{"formula": "cubic ordered Si0.5Ge0.5", "sg": "F-43m", "case": "knocked-on germanium atom, PKA coordinated by 4 Si, 144-atom supercell, 0 K, recoil direction [0.32 -0.48 1], 26° from the direction to a bonded neighbor, impact parameter 1.1 Å with the Si atom 2.2 Å ahead, single trajectory, PKA energy 17.2 eV", "xc": "r2SCAN molecular dynamics", "potential energy relative to the perfect crystal at 6.35 fs [eV]": 1.37, "potential energy relative to the perfect crystal at 8.08 fs [eV]": 2.23, "potential energy relative to the perfect crystal at 11.75 fs [eV]": 4.24, "potential energy relative to the perfect crystal at 18.13 fs [eV]": 5.25, "potential energy relative to the perfect crystal at 27.59 fs [eV]": 5.40, "potential energy relative to the perfect crystal at 40.4 fs [eV]": 7.13}
{"formula": "AlN", "sg": "P63mc", "case": "recoiling N atom, wurtzite structure, bonded to 4 Al, 192-atom cell at 0 K, kicked along [-0.79 -0.21 1 -0.34], 40° from pointing at a bonded neighbour, on a line that passes 1.2 Å from the Al atom 1.5 Å ahead, one trajectory after a recoil of 29.7 eV", "xc": "r2SCAN molecular dynamics", "potential energy relative to the perfect crystal at 2.78 fs [eV]": 3.72, "potential energy relative to the perfect crystal at 3.91 fs [eV]": 6.95, "potential energy relative to the perfect crystal at 5.09 fs [eV]": 9.78, "potential energy relative to the perfect crystal at 7.7 fs [eV]": 10.72, "potential energy relative to the perfect crystal at 11.41 fs [eV]": 11.28, "potential energy relative to the perfect crystal at 17.85 fs [eV]": 18.22}
{"formula": "cubic Si", "sg": "Fd-3m", "case": "knocked-on silicon atom, 4-fold coordinated by Si, 144 atoms in the cell, 0 K, knock-on direction ≈3° from [-2-1-1] and 59° from an outward bond vector, Si atom 4.4 Å ahead and 0.8 Å off that line, one run with recoil energy 11.9 eV", "xc": "r2SCAN molecular dynamics", "potential energy relative to the perfect crystal at 3.75 fs [eV]": 0.63, "potential energy relative to the perfect crystal at 5.03 fs [eV]": 1.02, "potential energy relative to the perfect crystal at 7.66 fs [eV]": 1.91, "potential energy relative to the perfect crystal at 11.84 fs [eV]": 3.08, "potential energy relative to the perfect crystal at 16.32 fs [eV]": 3.82, "potential energy relative to the perfect crystal at 24.39 fs [eV]": 5.22}
{"formula": "HfO2", "case": "knocked-on oxygen atom, monoclinic baddeleyite structure, axes a < b < c, β = 99°, bonded to 3 Hf, 192-atom cell at 0 K, kicked along [0.79 -1 0.68], 33° from pointing at a bonded neighbour, on a line that passes 1.0 Å from the O atom 2.6 Å ahead, one trajectory after a recoil of 29.7 eV", "xc": "r2SCAN", "remark": "not checked against measurements", "highest potential energy of any trajectory frame, referenced to the ideal crystal [eV]": 20.63}
{"formula": "hexagonal SiC", "sg": "P63mc", "case": "knocked-on carbon atom, 4H polytype, PKA on one of the inequivalent sites with 4 Si nearest neighbors, 192-atom supercell at 0 K, recoil toward a bonded neighbor about 3° off that bond axis, 3° from the closest bond direction, 68° from the c axis, impact parameter 0.1 Å with the Si atom 1.9 Å ahead, single trajectory at a PKA energy of 42.8 eV", "xc": "r2SCAN", "remark": "not checked against measurements", "highest potential energy of any trajectory frame, referenced to the ideal crystal [eV]": 34.37}
{"formula": "Ge", "sg": "Fd-3m", "case": "recoiling Ge atom, bonded to 4 Ge, 144-atom cell at 0 K, kicked about 3° off [-1-1-1], 69° from pointing at a bonded neighbour, on a line that passes 2.1 Å from the Ge atom 4.2 Å ahead, one trajectory after a recoil of 9.95 eV", "xc": "r2SCAN", "remark": "not checked against measurements", "highest potential energy of any trajectory frame, referenced to the ideal crystal [eV]": 8.68}
{"formula": "Si3N4", "case": "knocked-on nitrogen atom, β-Si3N4, PKA off the threefold axes and bonded to 3 Si, 182-atom supercell, 0 K, recoil direction [-0.28 -0.4 0.68 1], 27° from the direction to a bonded neighbor, impact parameter 0.5 Å with the N atom 2.8 Å ahead, single trajectory, PKA energy 27.1 eV", "xc": "r2SCAN molecular dynamics", "potential energy relative to the perfect crystal at 2.33 fs [eV]": 4.57, "potential energy relative to the perfect crystal at 3.51 fs [eV]": 10.16, "potential energy relative to the perfect crystal at 5.44 fs [eV]": 12.87, "potential energy relative to the perfect crystal at 7.92 fs [eV]": 7.28, "potential energy relative to the perfect crystal at 11.44 fs [eV]": 9.95, "potential energy relative to the perfect crystal at 17.18 fs [eV]": 13.41}
{"formula": "Al2O3", "case": "knocked-on aluminum atom, corundum, CN = 6 (O), 190 atoms, 0 K, one run with E_PKA = 17.2 eV, direction [0.05 0.95 -1 -0.04], 38° off a PKA-to-ligand vector, impact parameter b = 0.8 Å to O 4.3 Å ahead", "xc": "r2SCAN", "remark": "not checked against measurements", "highest potential energy of any trajectory frame, referenced to the ideal crystal [eV]": 12.24}
{"formula": "cubic C", "sg": "Fd-3m", "case": "knocked-on carbon atom, PKA coordinated by 4 C, 184-atom supercell, 0 K, recoil direction [0.69 1 -0.38], 54° from the direction to a bonded neighbor, impact parameter 0.8 Å with the C atom 4.3 Å ahead, single trajectory, PKA energy 46.9 eV", "xc": "r2SCAN molecular dynamics", "potential energy relative to the perfect crystal at 2.46 fs [eV]": 6.97, "potential energy relative to the perfect crystal at 3.31 fs [eV]": 10.25, "potential energy relative to the perfect crystal at 5.11 fs [eV]": 16.09, "potential energy relative to the perfect crystal at 7.08 fs [eV]": 23.02, "potential energy relative to the perfect crystal at 10.61 fs [eV]": 27.84, "potential energy relative to the perfect crystal at 16.54 fs [eV]": 29.06}
{"formula": "cubic MgO", "sg": "Fm-3m", "case": "knocked-on oxygen atom, PKA coordinated by 6 Mg, 184-atom supercell, 0 K, recoil direction [0.2 -0.44 1], 26° from the direction to a bonded neighbor, impact parameter 0.8 Å with the Mg atom 4.6 Å ahead, single trajectory, PKA energy 42.8 eV", "xc": "PBEsol on r2SCAN geometries", "remark": "not checked against measurements", "highest potential energy of any trajectory frame, referenced to the ideal crystal [eV]": 30.00}
{"formula": "SiO2", "case": "knocked-on oxygen atom, α-quartz prototype, PKA CN = 2 (Si), N = 180 atoms, T = 0 K, v0 along [-0.02 0.02 0.01 -1], 43° to a PKA→neighbor bond, impact parameter b = 1.1 Å for Si 1.2 Å downrange, E_PKA = 22.6 eV, single run", "xc": "r2SCAN molecular dynamics", "potential energy relative to the perfect crystal at 2.73 fs [eV]": 3.03, "potential energy relative to the perfect crystal at 4.1 fs [eV]": 5.51, "potential energy relative to the perfect crystal at 5.55 fs [eV]": 6.25, "potential energy relative to the perfect crystal at 8.76 fs [eV]": 6.21, "potential energy relative to the perfect crystal at 12.19 fs [eV]": 8.90, "potential energy relative to the perfect crystal at 19.08 fs [eV]": 11.96}